Calculated properties

compound	system	theory	remark	result
the reaction CH2CHCHCH2* + O* → CH2CHCCH2* + OH* on Mo(110)	-	RPBE//rev-vdW-DF2	not checked against measurements	reaction energy (each species adsorbed separately) 0.57 eV
bare Ru(0001)	reaction aniline → NHPh* + H* (by N-H scission), 1.01 nm² cell	rev-vdW-DF2//r²SCAN+rVV10	not checked against measurements	reaction energy (from the separated reactants to the adsorbed products, with the surface annealed) -3.03 eV
the reaction (CH3)2NNH2* → N(CH3)2* + NH2* on Rh(111)	-	rev-vdW-DF2	not checked against measurements	reaction energy (each species adsorbed separately) -1.04 eV
methylated amorphous SiO2 (a model of SiOCH), with 2.8 Si-CH3 and 1.4 OH per nm²	reaction O-H* + SiCl4 → O-SiCl3* + HCl, 1.45 nm² cell	rev-vdW-DF2//r²SCAN+rVV10	not checked against measurements; one patch of a glass that a learned potential made; the slab may have a lower form	reaction energy (from the separated reactants to the adsorbed products) -0.69 eV; reaction energy (from the separated reactants to the separated products) -0.46 eV; desorption energy of the gaseous product 0.23 eV